First-principles data

| Compound | Space group | Case | Functional | Remark | Result |
|---|---|---|---|---|---|
| MgHf5N6 | C2/m | (10-1) face, MgHf5N6 termination above MgHf5N6 | DFT-r2SCAN | - | surface energy γ 1.64 J/m2 |
| Mg2SnGeP4 | I-4 | Mg vacancy, site 2a at 0 0 0 | DD-RSH-CAM | - | charge-state transition level (4+/3+) referenced to the VBM 0.12 eV; charge-state transition level (4+/3+) under the CBM 2.29 eV; charge-state transition level (3+/2+) referenced to the VBM 0.14 eV; charge-state transition level (3+/2+) under the CBM 2.27 eV; charge-state transition level (2+/+) referenced to the VBM 0.89 eV; charge-state transition level (2+/+) under the CBM 1.53 eV |
| Cu2Cd0.333Mg0.667SiSe4 | Pmn21 | random alloy | DFT-r2SCAN | - | V/N 22.1 Å^3/atom |
| LiMo2SbO8 | C2/c | (001) surface, ending in half a plane of LiO2 over O, from the bulk band edges | DFT-r2SCAN | - | electron affinity χ 5.44 eV |
| InGa3N4 | Cm | (11-1) face, InGaN2 termination above Ga2N2 and, on the other side, Ga2N2 termination above InGaN2 | DFT-r2SCAN | - | average surface energy 1.59 J/m2; isotropic part of the mean tensile surface stress -0.8 N/m |
| ZrP2S6 | P42/m | electron self-trapping | DFT-r2SCAN | no self-trapped carrier was found | trapping energy E_trap 0.00 eV |
| CuGaTeSe | Cc | (010) surface, ending in GaTeSe over Cu, from the bulk band edges | r2SCAN+rVV10 | - | ionization potential (IP) 4.91 eV |
| MgCd3Br8 | R-3m | - | r2SCAN+rVV10 | - | energy of exfoliation 12.1 meV/Å²; E_exf 54 meV atom⁻¹; monolayer ionization energy 7.59 eV; χ (monolayer) 3.52 eV |
| GaAl3O6 | P-1 | Nd incorporated on the Ga sublattice (Nd_{Ga}), at the allowed chemical potentials that minimize its formation energy | r2SCAN with HSE06 band edges | - | defect formation energy ΔH_D,q (q = +1, E_F = E_V) 2.34 eV; defect formation energy ΔH_D,q (q = 0, E_F = E_V) 3.39 eV |
| Cd2SnSiAs4 | I-4 | missing As atom (v_{As}) | r2SCAN+rVV10 with HSE06 band edges | - | no. of unpaired e⁻ (charge +1) 0.00; no. of unpaired e⁻ (charge 0) 1; no. of unpaired e⁻ (charge -1) 0.00 |
| CsLiHgTe2 | I-4m2 | missing Te atom (v_{Te}) | DD-RSH-CAM | further charges may be stable | charge-state transition level (2+/0) referenced to the VBM 0.90 eV; charge-state transition level (2+/0) under the CBM 1.05 eV; charge-state transition level (0/2−) referenced to the VBM 1.68 eV; charge-state transition level (0/2−) under the CBM 0.27 eV |
| Ba3Zn4Si2 | C2/m | (20-1) face, Zn termination above Ba | DFT-r2SCAN | - | direction-averaged surface stress (tensile positive) 0.2 N/m |
| Rh3Ga5 | P-1 | (01-1) face, half a plane of Ga termination above 2 Ga and Rh | DFT-r2SCAN | - | direction-averaged surface stress (tensile positive) 2.2 N/m |
| Ba2Cu3P4 | Ibam | (110) face, P termination above Ba | DFT-r2SCAN | - | electron work function 3.55 eV |
| Sr5Ga6O14 | P21/c | Si incorporated on the Ga sublattice (Si_{Ga}), 4e Wyckoff site, (x, y, z) = (0.39, 0.06, 0.21) | DD-RSH-CAM | - | charge-state transition level (+/0) referenced to the VBM 6.59 eV; charge-state transition level (+/0) under the CBM 0.04 eV |
| (SbxRh1−x)2Te3 (x = 0.75) | R-3m | random mixed crystal | r2SCAN+rVV10 | - | formation energy from the elements -0.17 eV/atom |